DFT results

r2SCAN gives rock salt InP [No. 225] (keeping the InAs lattice) an electronic DOS in a window of about ±0.2 eV centered on the Fermi energy of 0.569 states/eV per atom and an average band velocity magnitude at E_F of 6.649 10⁵ m/s.
PBE+U predicts that Ca2FeSbO6 [No. 11] has a largest atomic spin magnetic moment of 4.270 μ_B.
LDA predicts that ZrSnO4 [Cmmm] has a theoretical E_g^dir of 2.339 eV.
LDA gives In2Al3NP4 [No. 160] (at a pressure of 2 GPa) a theoretical band-gap energy of 0.0 eV.
PBE gives monoclinic CoSb2 a shortest Co–neighbor distance in the first coordination shell of 2.514 Å and a longest center-to-vertex distance in the Co coordination polyhedron of 2.607 Å.
PBE0 gives BC2N [No. 17] ((010) in-plane biaxial strain of -0.8%) (remark: doubtful: it includes the strain energy of another functional's geometry) an E_strain of 0.458 meV per atom.
LDA predicts that the yttrium aluminum nitride YAlN2 [No. 123] (keeping the YScN2 lattice) has a lowest zone-center optical phonon frequency (negative if imaginary) of -320.5 cm-1.
HSE06 gives Si2GeO6 [C2] (-1% biaxial strain in the (001) plane) a theoretical band-gap energy of 6.5 eV.
AM05 predicts that the potassium cadmium antimonide KCdSb [No. 129] (+1.5% strain along [110], no Poisson relaxation) has an E_strain of 0.687 meV per atom and a uniaxial stress (+ tensile, − compressive) of 0.600 GPa.
revPBE gives intermetallic Au3CuSn4 [No. 164] a ΔH_f of 0.0 eV atom⁻¹.
PBEsol predicts that intermetallic Pd3Cu [No. 65] has a volume per atom of 14 Å³ per atom.
PET-OMat-S (machine-learned potential) predicts that Pb2MnHgO4 [P4/mmm] (at 7.5 GPa) has a volume per atom of 16 Å³ per atom.
r2SCAN+D3(BJ) predicts that MgGeN2 [P3m1] has a volume per atom of 12 Å³ per atom.
PBE gives Mg2ZrGeO6 [No. 146] a volume per atom of 11 Å³ per atom.
MACE-MPA-0 (machine-learned potential) predicts that intermetallic Pt2CuAl [No. 123] (under uniaxial strain of -1.5% in the [110] direction) has a volume per atom of 14 Å³ per atom.
HSE06 gives a 2D sheet of mercury iodide HgI2 a theoretical E_g^dir of 2.421 eV.